First-principles data

Calculations on the reaction Al(CH3)ClF* → Al(CH3)F* + Cl* on D023-ZrAl3(110) with non-spin-polarized r²SCAN+rVV10//rev-vdW-DF2 in VASP (remark: the same calculation in rev-vdW-DF2 missed its lab check; these minima needn't be the lowest) yield a forward Eb with the local minimum just ahead of the TS on the path as initial state of 0.173 eV and a reverse barrier height measured from the first local minimum past the saddle point of 0.151 eV.

With non-spin-polarized r²SCAN+rVV10//rev-vdW-DF2 in VASP, we obtain for the reaction PH2* → PH* + H* on β-Mo2N(001) (remark: the same calculation in rev-vdW-DF2 missed its lab check; these minima needn't be the lowest) a forward Eb with the local minimum just ahead of the TS on the path as initial state of 0.028 eV and a reverse barrier height measured from the first local minimum past the saddle point of 1.176 eV.